Computed values

Q: What does r2SCAN+rVV10 give for Y8AsTe4Se3 in R-3m?
A: The band centre from the Fermi level (filled shells, Te 5s) is -12.67 eV, the electrons per atom (filled shells, Te 5p) is 4.6, the band centre from the Fermi level (filled shells, Te 5p) is -4.26 eV, the electrons per atom (filled shells, Se 4p) is 4.5 and the band centre from the Fermi level (filled shells, Se 4p) is -5.35 eV.

Q: What does r2SCAN+rVV10 give for CsNiPaTe3 in P21/m?
A: The band centre from the Fermi level (filled shells, Pa 5f) is -1.65 eV, the electrons per atom (filled shells, Te 5s) is 1.7, the band centre from the Fermi level (filled shells, Te 5s) is -11.47 eV, the electrons per atom (filled shells, Te 5p) is 4.4 and the band centre from the Fermi level (filled shells, Te 5p) is -3.07 eV.

Task: estimate the r2SCAN+rVV10 result for PuCdSb2 in P4/nmm.
Answer: band centre from the Fermi level (filled shells, Sb 5s) -9.66 eV, electrons per atom (filled shells, Sb 5p) 3.4 and band centre from the Fermi level (filled shells, Sb 5p) -3.17 eV

Task: estimate the DFT-r2SCAN result for Sm5Ge3C in P63/mcm.
Answer: band centre from the Fermi level (filled shells, C 2p) -1.49 eV